formula; system; theory; remark; result
aqueous-phase scission of the tantalum–oxygen bond in TaO(OH)2-OTaO(OH)2 (a molecular model for Ta2O5) by the HF2⁻ ion; 2 further explicit waters, etchant at 1 mol/L, a path on which the metal first binds the new group; r2SCAN-D4/SMD//B3LYP-D4; "this method missed its lab check; in ωB97M-V/SMD it lies below a neighboring minimum, so is no barrier from that side; includes the metal's uptake of water; the metal may hold too few waters; forms with a further bridge, which can be much lower, were left out"; G_rel of the Ta–F bond-forming, H-transfer transition state TS1 (25 °C, zero at separated reactants) -47.6 kJ/mol
edge-site SiF2-Si bond of a Si10 cluster model of H-terminated Si(100), oxidized in water by a H2O2 + HF mixture; 3 further explicit waters, etchant at 1 mol/L, its parts already together, multistep oxidation; LC-ωPBE-D3(BJ)/SMD//B3LYP-D4; "this method missed its lab check; in ωB97M-V/SMD it lies below a neighboring minimum, so is no barrier from that side"; G_rel of the Si–O bond-forming, H-transfer transition state TS1 (25 °C, zero at separated reactants) 37.9 kJ/mol
Si-H bond oxidation by HO2⁻ in water (Si cluster model Si(SiH3)3-H); 1 further explicit water, etchant at 1 mol/L, multistep oxidation; r2SCAN-D4/SMD//B3LYP-D4; "this method missed its lab check; in ωB97M-V/SMD it lies below a neighboring minimum, so is no barrier from that side; with so few waters the separated reactants lie too high, so the etchant seems too reactive"; Gibbs free energy of the first transition state (Si-O bond formation) relative to the separated reactants at 25 °C 25.3 kJ/mol
solution-phase oxidation by HO2⁻ of the Ge–Si linkage in Ge(SiH3)(OH)2–SiH3 (a cluster mimicking SiGe, with water as solvent); 2 further explicit waters, etchant at 1 mol/L, multistep oxidation; r2SCAN-D4/SMD//B3LYP-D4; this method missed its lab check; "Gibbs free energy of the first transition state (Si-O bond formation) relative to the separated reactants at 25 °C 17.6 kJ/mol; free energy of INT1 (bond still intact) relative to isolated reactants at 25 °C -1.6 kJ/mol; Gibbs free energy of TS2 (Ge–Si bond cleavage) relative to the separated reactants at 25 °C 10.1 kJ/mol; Gibbs energy of the second reaction intermediate referenced to the infinitely separated reactants (after bond scission, with no group in its place, 25 °C) -8.5 kJ/mol; Gibbs free energy of TS3 relative to separated reactants, Ge-O bond formation with O-O cleavage, at 25 °C 0.3 kJ/mol"